PBE run on ScInN2 (space group R3m) finished: theoretical energy gap = 1.32 eV
PBEsol run on La4Sb3P (space group Pm-3m) finished: bulk modulus K = 62 GPa
RPBE run on Y2O3 (space group P-3m1), fixed La2O3 cell (remark: doubtful) finished: effective mass of electrons = 0.81 mₑ
rev-vdW-DF2 run on AgCd (space group Pm-3m), -1.2% [111] uniaxial strain finished: theoretical energy gap = 0.00 eV [measured: unstrained AgCd (Pm-3m): band gap 0 eV (metallic, no gap)]